DFT results

With r2SCAN+rVV10, we obtain for a single Mo adatom on Ru(0001) with Ta in a quarter of its top layer (remark: the added element's arrangement is assumed) a nearest-neighbor Ru distance at the lowest-energy site of 2.34 angstrom, a height above the topmost atom of the clean surface at the most stable adsorption site of 1.64 angstrom, a q_Bader at the most stable adsorption site of 0.45 e and an absolute value of the Hirshfeld-projected spin moment on the adatom, most stable site of 0.00 μB.